When diffusion of the Sc vacancy along the Σ3 (112)[1-10] symmetric tilt grain boundary in L12 Al3Sc is calculated with PBEsol (remark: not checked against measurements), the defect segregation energy with respect to bulk Al3Sc (negative = bound) is -0.38 eV.
When diffusion of the Sc vacancy along the coincidence interface of Al3Sc(111) with N-terminated TiN(111) (1:4 supercell match, relative rotation 0°, with the strain (-3.4% and -3.4%) applied to TiN) is calculated with PBEsol (remark: the same calculation in r2SCAN missed its lab check; an idealized interface), the defect segregation energy with respect to bulk Al3Sc (negative = bound) is -0.26 eV.
When diffusion of the Sc self-interstitial along the coincidence interface of Al3Sc(111) with N-terminated WC-type TaN(0001) (matched at 1:4 surface cells, rotated by 0°, TaN strained by -1.6% and -1.6%) is calculated with RPBE (remark: the same calculation in r2SCAN missed its lab check; an idealized interface; the defect's lowest form includes an antisite, and might come apart; the defect probably lies lower away from the interface), the defect segregation energy with respect to bulk Al3Sc (negative = bound) is -1.88 eV.